Computed values

* amorphous InGaZnO4 (cooled at 270 K/ps), O atom (bonded to 1 In, 1 Ga and 2 Zn; 3.72 Å from the defect) at an O vacancy holding two H (charge 0; as two H on metals; the missing O was bonded to 1 In, 1 Ga and 2 Zn; nearest metals Ga at 1.9 Å, Zn at 2.1 Å, Zn at 3.1 Å, In at 3.3 Å and In at 3.4 Å): r2SCAN (remark: such values missed their lab check; a learned potential made the glass; includes a lasting rearrangement of the glass) ¹⁷O NMR quadrupolar coupling parameter C_Q 3.77 MHz, EFG asymmetry parameter η 0.64